| formula | symmetry | functional | remark | hole effective mass (harmonic mean over directions) [m₀] |
|---|---|---|---|---|
| ZnHfF6 | Fm-3m | r²SCAN | doubtful | 1.245 |